compound	space group	method	remark	E_mix (ref. NbAsP and TaAsP, both C2/m) [meV/atom]
triclinic Ta3NbAs4P4	P1	optB88-vdW	doubtful: it includes the strain energy of another functional's geometry	-0.448